DFT results

We ran r2SCAN+rVV10 on polar orthorhombic (Pca21) Hf0.5Zr0.5O2 with Mg on 3.12% of the cation sites and compensating vacancies on 1.56% of the O sites ((001) film at +3% biaxial strain, one quasi-random Zr16Hf15MgO63 cell) and found that its mean Born effective charge of Mg is 2.22 e, its mean Born effective charge of Hf is 5.21 e, its mean Born effective charge of Zr is 5.28 e and its mean Born effective charge of O is -2.62 e.

We ran r2SCAN+rVV10 on Mg-doped polar orthorhombic HfO₂ (Pca2₁) with Mg on 6.25% of cation sites and charge-compensating vacancies on 3.12% of O sites ((111) film at +2% biaxial strain, one quasi-random Hf30Mg2O62 cell) and found that its mean Born effective charge of Mg is 2.25 e, its mean Born effective charge of Hf is 5.13 e and its mean Born effective charge of O is -2.56 e.